Simulation summary

compound  symmetry  case  theory  remark  result
Ca₇Mg₄NiO₁₂  #156  -  PBE0  the magnetic order is undecided  net magnetic moment μ 0.08 μ_B/atom
Ti2VIn  P4/mmm  -  r2SCAN  -  calculated band gap 0.00 eV
Tl2CdSiTe4  I-42m  temperature: 300, doping: 20  r2SCAN  -  Fermi surface complexity factor at 300 K for an electron concentration of 10²⁰ cm⁻³ 1.4; ratio of the maximum n-type power factor along the best axis to the worst-axis power factor at the same carrier concentration and 300 K 1.7; complexity factor (p-type, 10²⁰ carriers/cm³, 300 K) 1.2; best-to-worst-axis S²σ ratio at 300 K, at the hole concentration that maximizes the best-axis S²σ 3.5
Hg₂SiO₄  #62  -  HSE06 with spin-orbit coupling where it matters, over all directions  -  electron effective mass m* 0.31 m0
MgSnAsP  #9  -  HSE06  -  calculated band gap 1.65 eV
Sc₇InCr₈Te₈O₄₈  #2  -  r2SCAN+U  -  net magnetic moment μ 0.00 μ_B/atom
KPd4Se2  Cmmm  -  r2SCAN  -  E_f -0.49 eV/atom
Fe₁₃Ge₂(310) surface  #12  -  r2SCAN  -  surface energy per unit area 2.32 J m⁻²
ZrGeTe₄  #36  -  the study of doping limits (r2SCAN+rVV10, against HSE06's band edges)  -  n-type Fermi-level limit below EC -0.31 eV; p-type doping limit relative to the valence band maximum -0.62 eV
YNi4Pt  Cmmm  (111) surface  r2SCAN  -  surface energy per unit area 2.06 J m⁻²
SmCu2Ga2  I4/mmm  -  r2SCAN  -  shear modulus 39 GPa; Young's modulus 103 GPa
La₃PI₃(100) surface  #214  -  r2SCAN  -  electron work function 2.64 eV